Simulation summary

Task: estimate the r2SCAN+D3(BJ) result for trigonal In7GaTe3Se5 [P3m1].
Answer: volume per atom 31 A^3/atom